Computed values

Sc2RhIn8 (space group P4/mmm, no. 123), neutral In self-interstitial, 33-atom cell, from the pure elements / SCAN+rVV10 (remark: doubtful: it includes the strain energy of another functional's geometry) / formation energy 2.2 eV
Nb2Fe (space group I4/mcm, no. 140) / HSE06 / electronic DOS in a window of about ±0.4 eV centered on the Fermi energy 0.712 states/eV per atom
MnNi2Zn(100) (space group I4/mmm, no. 139), 5.6 Å film / HSE06 / total magnetic moment per atom 1.3 μB per atom
CuRhF6 (space group R-3, no. 148), neutral H interstitial, 32-atom cell / PBEsol / calculated largest eigenvalue gap in the neighborhood of the Fermi level 1.230 eV / calculated electronic gap between occupied and empty levels 0.000 eV
FrRbMnF6 (space group F-43m, no. 216) / HSE06 / total magnetic moment per atom 0.3 μB per atom
TaFeB (space group P31m, no. 157) / PBEsol / electronic DOS in a window of about ±0.4 eV centered on the Fermi energy 0.603 states/eV per atom / spin polarization near the Fermi level 1.31 % / maximum atom-resolved spin moment 0.062 Bohr magnetons
Sc5In3N8 (space group Pmmm), neutral Sc vacancy (site 2 of 2), 32-atom cell / rMS-RPBEl / calculated largest eigenvalue gap in the neighborhood of the Fermi level 1.167 eV / calculated electronic gap between occupied and empty levels 0.000 eV
Hf2TeSeH2I2 (space group Pm, no. 6) / PBE0-1/3 (remark: doubtful: it includes the strain energy of another functional's geometry) / E_mix (ref. HfTeHI and HfSeHI, both R3m) 1.267 meV atom⁻¹
Bi3ScO6 (space group R-3) / SevenNet-0 (machine-learned potential) / bulk elastic modulus 68 GPa
Pd2Te3(10-11) (space group R-3c, no. 167), 5.8 Å film / r2SCAN / electronic DOS in a window of about ±0.2 eV centered on the Fermi energy 0.622 states/eV per atom
beta-MgMoO4 / HSE06 / cell length a 10.30 Å / b lattice parameter 9.309 Å / unit-cell parameter c 7.026 Å / lattice angle β of the conventional cell 106.7 deg
6R-TaSe2, La at the Ta position (site 1 of 2), 1 in 8 / optB88-vdW (remark: doubtful: the cells may differ in a second way, such as a distortion that only some of them made, so their differences needn't come from the stated change) / electronic DOS in a window of about ±0.4 eV centered on the Fermi energy 0.487 states/eV per atom
KNa3H4 (space group Pm-3m, no. 221) / LDA / volume 15 Å3/atom
UCuO4 (space group P21/c), (010) surface, 9.9 Å film / OFR2 / work function φ 5.9 eV
Pt9Li2Ag (space group P-3m1, no. 164) / vdW-DF3-opt1 / calculated band gap 0.0 eV
CoNi2, (0001) thin film, about 12 Å thick ({111} on the underlying cubic axes), with Cu for the outermost Ni / LDA / work function φ 5.3 eV